Calculated properties

- Ga8Si3GeO4 (C2, monoclinic), biaxially strained by -1.5% in the (100) plane: r²SCAN mean density of states in a window of roughly ±0.4 eV centred on EF 0.073 states/eV per atom, E(ε) − E(0) 4.393 meV atom⁻¹, avg. in-plane stress (+ = tension) -2.812 GPa
- PtPdTi6 (Pm-3, cubic): EAM (force field) vL (polycrystal) 4.809 km/s, isotropic aggregate VS 1.933 km/s, Debye temperature (elastic) 251.8 K
- Mn4Sc2SiGeC2 (Amm2, orthorhombic), shear strain of +4.5% between the [100] and [001] directions: GGA-PBEsol calculated Eg 0.00 eV
- rock-salt CdTe, biaxially strained by -0.75% in the (111) plane: optB88-vdW calculated Eg 0.00 eV; vs experiment: unstrained CdTe (F-43m): band gap 1.56 eV (bulk)
- Sr2TeSe2 (I4/mmm), at 3 GPa: rMS-RPBEl conduction-band effective mass 0.32 m₀
- NaAgGaAlO4 (I-4), I-4 order with 33% unlike pairs: GGA-PBEsol formation energy per atom -1.92 eV per atom
- rock-salt SrO (Fm-3m, cubic): r2SCAN+D3(BJ) Debye temperature (elastic) 448.9 K; vs experiment: Debye temperature 438.1 K (rock salt, 298 K, from elastic constants, Hill average of single-crystal elastic constants, ultrasonic pulse)
- GeSiC2 (R3m): r2SCAN+rVV10 (remark: without LO-TO splitting) highest Γ-point phonon frequency 905 cm-1
- B1 YN, biaxially strained by +0.8% in the (110) plane: HSE lowest ω_opt(Γ) (< 0 if imaginary) 187.4 cm-1
- Sn2LiCl5 (P1, triclinic), +3% (001) biaxial strain, out-of-plane dimension fixed: r2SCAN-L (remark: doubtful) conduction-band effective mass 0.92 m₀
- Pb2MgZn3S6 (Pm): PET-OMat-S (machine-learned potential) (remark: without LO-TO splitting) highest Γ-point phonon frequency 350 cm-1
- NaCdAsO4 (I-4): HSE calculated Eg 4.11 eV
- In2AsPO6 (R3m, rhombohedral): r²SCAN mean atomic volume 15.6 Å³/atom
- AlCu6Co (P4/mmm, tetragonal): r²SCAN mean density of states in a window of roughly ±0.4 eV centred on EF 0.349 states/eV per atom, largest atomic spin magnetic moment 1.815 μB
- Cu3Sr2O5 (Cmmm, orthorhombic), biaxially strained by +2% in the (010) plane: GGA-PBEsol mean density of states in a window of roughly ±0.2 eV centred on EF 0.321 states/eV per atom, E(ε) − E(0) 5.034 meV atom⁻¹, avg. in-plane stress (+ = tension) 3.073 GPa
- Pb2AlLiO6 (P-31m, trigonal): r²SCAN D_calc 7.971 g/cm^3, mean distance to the closest neighbouring atom 2.012 Å, a 5.325 Å, lattice parameter c 4.618 Å, avg. NN distance at the Al site (6 neighbors) 1.961 Å
- Pd5Sn2 (P4/mmm): HSE lowest ω_opt(Γ) (< 0 if imaginary) 88.61 cm-1
- Cu2Sb-type AlMnGe (P4/nmm, tetragonal), biaxially strained by -2.25% in the (001) plane: optB88-vdW magnetic moment 0.61 μ_B/atom; vs experiment: unstrained AlMnGe (Cu2Sb type, P4/nmm): saturation moment per atom 0.567 μB
- PdUAs2 (P4/nmm, tetragonal): PET-OMat-S (machine-learned potential) bulk modulus 110 GPa
- KNa2AgO2 (I4/mmm): GGA-PBEsol calculated Eg 1.73 eV
- AuC4P3 (Ima2, orthorhombic): HSE06+D3(BJ) calculated Eg 0.00 eV
- Zn3Sr2BaO6 (C2, monoclinic): HSE conduction-band effective mass 0.38 m₀
- URbF6 (R-3, rhombohedral): GGA-PBEsol elastic constant C44 3.86 GPa, largest atomic spin magnetic moment 0.838 μB, Hill-averaged Poisson ratio 0.250, vL (polycrystal) 1.966 km/s, isotropic aggregate VS 1.136 km/s, Debye temperature (elastic) 143.2 K
- Ga3Ir2RuSc3 (P-62m, hexagonal), keeping the Sc3RuCo2Ga3 lattice: GGA-PBEsol calculated Eg 0.00 eV